First-principles data

formula & symmetry & functional & remark & result \\
\hline
tetragonal Lu$_{2}$CoGa$_{8}$ & P4/mmm, #123 & DFT (PBE) & - & density of states within about 0.4 eV of the Fermi level 0.354 states/eV per atom \\
trigonal LaLu$_{2}$ScO$_{6}$ & P3m1, #156 & DFT (PBE) & doubtful & hole mass (harmonic mean over directions) 1.329 m_e \\